Computed values

- Si0.63Al0.37O0.96N0.57 glass: r²SCAN+rVV10 (remark: a learned potential made the glass) electronic dielectric constant 3.14, static dielectric constant 7.73
- (SiO2)0.767(Al2O3)0.111(ZrO2)0.122 glass: r²SCAN+rVV10 (remark: a learned potential made the glass) electronic dielectric constant 2.41, static dielectric constant 5.44
- (ZnO)0.74(MgO)0.15(GeO2)0.11 glass: r²SCAN+rVV10 (remark: a learned potential made the glass) electronic dielectric constant 3.80, static dielectric constant 11.2
- (HfO2)0.765(Nb2O5)0.235 glass: r²SCAN+rVV10 (remark: a learned potential made the glass) electronic dielectric constant 4.56, static dielectric constant 20.1
- melt-quenched amorphous Al$_{29.7}$Mg$_{11.2}$Ca$_{7.8}$O$_{27.2}$N$_{24.1}$: r²SCAN+rVV10 (remark: a learned potential made the glass) electronic dielectric constant 3.59, static dielectric constant 11.0
- Si0.66La0.34O1.2N0.42 glass: r²SCAN+rVV10 (remark: a learned potential made the glass) electronic dielectric constant 3.46, static dielectric constant 12.5
- ZrO2–La2O3 glass (87.6 mol% ZrO2, 12.4 mol% La2O3): r²SCAN+rVV10 (remark: a learned potential made the glass) electronic dielectric constant 4.60, static dielectric constant 26.1
- HfO2–Nb2O5 glass (91.3 mol% HfO2, 8.7 mol% Nb2O5): r²SCAN+rVV10 (remark: a learned potential made the glass) electronic dielectric constant 4.54, static dielectric constant 21.4
- (La2O3)0.538(Ta2O5)0.349(BaO)0.113 glass: r²SCAN+rVV10 (remark: a learned potential made the glass) electronic dielectric constant 4.19, static dielectric constant 23.3
- (Ta2O5)0.316(TiO2)0.342(WO3)0.342 glass: r²SCAN+rVV10 (remark: a learned potential made the glass) electronic dielectric constant 4.28, static dielectric constant 20.2
- (SiO2)0.51(MgO)0.49 glass: r²SCAN+rVV10 (remark: a learned potential made the glass) electronic dielectric constant 2.54, static dielectric constant 7.01
- (HfO2)0.691(SiO2)0.262(Al2O3)0.047 glass: r²SCAN+rVV10 (remark: a learned potential made the glass) electronic dielectric constant 3.66, static dielectric constant 14.1
- amorphous Si69P16B15 oxide: r²SCAN+rVV10 (remark: a learned potential made the glass; the cells have voids) electronic dielectric constant 2.13, static dielectric constant 3.95
- (SiO2)0.64(BaO)0.36 glass: r²SCAN+rVV10 (remark: a learned potential made the glass) electronic dielectric constant 2.67, static dielectric constant 8.97
- Ge45S55 glass (at.%): r²SCAN+rVV10 (remark: a learned potential made the glass) electronic dielectric constant 8.05, static dielectric constant 15.4
- (ZrO2)0.757(Lu2O3)0.107(La2O3)0.077(HfO2)0.059 glass: r²SCAN+rVV10 (remark: a learned potential made the glass) electronic dielectric constant 4.42, static dielectric constant 21.9
- (SiO2)0.543(TiO2)0.272(La2O3)0.087(SrO)0.098 glass: r²SCAN+rVV10 (remark: a learned potential made the glass) electronic dielectric constant 3.20, static dielectric constant 11.4
- HfO2–TiO2 glass (73 mol% HfO2, 27 mol% TiO2): r²SCAN+rVV10 (remark: a learned potential made the glass) electronic dielectric constant 4.78, static dielectric constant 22.0
- amorphous P9Se91: r²SCAN+rVV10 (remark: a learned potential made the glass) electronic dielectric constant 7.92, static dielectric constant 11.2
- amorphous Si95Al5 oxynitride with 37% N: r²SCAN+rVV10 (remark: a learned potential made the glass) electronic dielectric constant 2.77, static dielectric constant 5.33
- (Ta2O5)0.351(ZnO)0.257(TiO2)0.23(GeO2)0.162 glass: r²SCAN+rVV10 (remark: a learned potential made the glass) electronic dielectric constant 4.29, static dielectric constant 18.8
- Ta2O5–Nb2O5 glass (60 mol% Ta2O5, 40 mol% Nb2O5): r²SCAN+rVV10 (remark: a learned potential made the glass) electronic dielectric constant 4.34, static dielectric constant 21.8
- (Al2O3)0.55(MgO)0.45 glass: r²SCAN+rVV10 (remark: a learned potential made the glass) electronic dielectric constant 2.81, static dielectric constant 9.19
- amorphous Ti71Ta16Zr13 oxide: r²SCAN+rVV10 (remark: a learned potential made the glass) electronic dielectric constant 5.18, static dielectric constant 24.6